Computed values

According to transition-state theory with Eckart tunneling on PBE0-D3(BJ)//ωB97X-D3(BJ), the homogeneous gas-phase silylation step WO2Cl2 + Si2Cl6 → WO2(SiCl3)Cl + SiCl4 (remark: not checked against measurements) has a log₁₀ of the second-order rate constant (cm³ molecule⁻¹ s⁻¹) in the infinite-pressure limit at 100 °C of -47.7, a log₁₀ of the second-order rate constant (cm³ molecule⁻¹ s⁻¹) in the infinite-pressure limit at 200 °C of -41.0, a log₁₀ of the second-order rate constant (cm³ molecule⁻¹ s⁻¹) in the infinite-pressure limit at 300 °C of -36.6 and a log₁₀ of the second-order rate constant (cm³ molecule⁻¹ s⁻¹) in the infinite-pressure limit at 400 °C of -33.5.
According to transition-state theory with Eckart tunneling on PBE0-D3(BJ)//ωB97X-D3(BJ), the vapor-phase ligand metathesis of SiF4 with BBr3 giving SiBrF3 and BBr2F (remark: not checked against measurements) has a log₁₀ of the second-order rate constant (cm³ molecule⁻¹ s⁻¹) in the infinite-pressure limit at 100 °C of -30.2, a log₁₀ of the second-order rate constant (cm³ molecule⁻¹ s⁻¹) in the infinite-pressure limit at 200 °C of -26.8, a log₁₀ of the second-order rate constant (cm³ molecule⁻¹ s⁻¹) in the infinite-pressure limit at 300 °C of -24.6 and a log₁₀ of the second-order rate constant (cm³ molecule⁻¹ s⁻¹) in the infinite-pressure limit at 400 °C of -23.0.
At the transition-state theory with Eckart tunneling on ωB97M-V//ωB97X-D3(BJ) level, the oxidative-addition channel of the gas-phase Ir(acac)(CO)2 + HBr reaction leading to IrH(acac)Br(CO)2 (acac: acetylacetonate) (remark: this method missed its lab check on rates; may be far slower at low pressure) shows a log₁₀ of the second-order rate constant (cm³ molecule⁻¹ s⁻¹) in the infinite-pressure limit at 100 °C of -20.9, a log₁₀ of the second-order rate constant (cm³ molecule⁻¹ s⁻¹) in the infinite-pressure limit at 200 °C of -19.3, a log₁₀ of the second-order rate constant (cm³ molecule⁻¹ s⁻¹) in the infinite-pressure limit at 300 °C of -18.2 and a log₁₀ of the second-order rate constant (cm³ molecule⁻¹ s⁻¹) in the infinite-pressure limit at 400 °C of -17.5.
According to transition-state theory with Eckart tunneling on ωB97M-V//ωB97X-D3(BJ), the vapor-phase ligand metathesis of RuH2(O)F2 with SiH4 giving RuH3(O)F and SiH3F (remark: not checked against measurements; a species has a lower, rearranged form) has a log₁₀ of the second-order rate constant (cm³ molecule⁻¹ s⁻¹) in the infinite-pressure limit at 100 °C of -18.4, a log₁₀ of the second-order rate constant (cm³ molecule⁻¹ s⁻¹) in the infinite-pressure limit at 200 °C of -17.3, a log₁₀ of the second-order rate constant (cm³ molecule⁻¹ s⁻¹) in the infinite-pressure limit at 300 °C of -16.6 and a log₁₀ of the second-order rate constant (cm³ molecule⁻¹ s⁻¹) in the infinite-pressure limit at 400 °C of -16.1.